First-principles data

Within HSE06, a neutral missing iridium atom (site 3 of 3) in Sc2Ir3Sn2 (R3m, #160) (28-atom cell, from the pure elements) (remark: doubtful: it includes the strain energy of another functional's geometry) is found to have a formation energy E_f of 1.39 eV.
Within SevenNet-0 (machine-learned potential), a neutral copper antisite on the palladium site in PdCuAl2 (P4/mmm, #123) (32-atom cell, from the pure elements) (remark: doubtful: it relaxed to a cell whose proportions differ from the given one's by over 8%) is found to have a formation energy E_f of 1.37 eV.
A neutral O interstitial in Ba2Rh (P42/mnm) (24-atom cell, Ba-rich) was studied in HSE06 (remark: doubtful: it includes the strain energy of another functional's geometry), where its formation energy E_f equals -4.32 eV.
Within MACE-MPA-0+D3(BJ) (machine-learned potential), a neutral iodine antisite on the bismuth site in YBiO2I2 (P4mm, #99) (24-atom cell, from the pure elements) is found to have a formation energy E_f of 3.27 eV.
A neutral missing indium atom in InAl2BN4 (P-42m, #111) (32-atom cell, from the pure elements) was studied in r2SCAN, where its formation energy E_f equals 3.99 eV.
A neutral missing francium atom in FrK2NbO4 (I-42m, #121) (32-atom cell, from the pure elements) was studied in r2SCAN, where its formation energy E_f equals 4.48 eV.
Within r2SCAN+SOC, a neutral Si interstitial in La2AgSi (P21/m) (32-atom cell, from the pure elements) (remark: doubtful: it includes the strain energy of another functional's geometry) is found to have a formation energy E_f of -0.18 eV.
A neutral aluminum antisite on the germanium site (site 1 of 2) in Al2Ge2O7 (P2_1/m, #11) (44-atom cell, from the pure elements) was studied in MS-B86bl (remark: doubtful: it includes the strain energy of another functional's geometry), where its formation energy E_f equals -1.92 eV.
Within N12, a neutral tungsten antisite on the palladium site (site 1 of 5) in WPd12Sn3 (P4/mmm, #123) (32-atom cell, from the pure elements) (remark: doubtful: it includes the strain energy of another functional's geometry) is found to have a formation energy E_f of 0.66 eV.
Within HSE06, a neutral missing strontium atom in Sr2FeAlO6 (P4/mmm, #123) (40-atom cell, from the pure elements) (remark: doubtful: it includes the strain energy of another functional's geometry) is found to have a formation energy E_f of 10.26 eV.
A neutral missing zinc atom (site 5 of 5) in CdZn5S4Te2 (P3m1, #156) (36-atom cell, from the pure elements) was studied in LDA (remark: doubtful: it includes the strain energy of another functional's geometry), where its formation energy E_f equals 3.46 eV.
A neutral missing yttrium atom (site 3 of 3) in CaY3Ag4 (P4/mmm, #123) (32-atom cell, from the pure elements) was studied in r2SCAN, where its formation energy E_f equals 2.32 eV.